Computed values

[HSE06-D3(BJ)//r2SCAN+rVV10] chlorinated α-Al2O3(0001), with 5.1 terminal Cl and 5.1 bridging OH per nm², reaction O-H* + SiH(NMe2)3 → O-SiH(NMe2)2* + HNMe2 (first ligand exchange), 1.37 nm² cell (remark: not checked against measurements): energy of adsorption before reaction, with negative values for bound states = -0.56 eV, ΔE_rxn from the separated reactants to the separated products = 0.84 eV, ΔE_rxn from the separated reactants to the separated products, at the most favourable site found = -0.23 eV, product-complex energy relative to the separated reactants (products adsorbed, not yet desorbed) = 0.40 eV, E_des of the gaseous product = 0.44 eV
[RPBE-D3(0) on r2SCAN+rVV10 geometries] one H2 molecule on free-standing pristine monolayer 1H-WS2 (remark: r2SCAN+rVV10 missed its lab check on the few such cases measured; bonds of the sheet break open; one such state, which may not be the lowest): energy of the dissociated, chemisorbed fragments relative to the free molecule = 2.82 eV